Mo5V (space group Cmmm) by PET-OMat-S (machine-learned potential) -> K_0 241 GPa
AuCu3-type In3U by DFT-HSE06 (remark: not the ground state) -> K_0 67 GPa